Q: What does PET-OMat-S (machine-learned potential) give for Fe9Pt2Ge [Cmmm]?
A: The volume is 12.7 Å³/atom.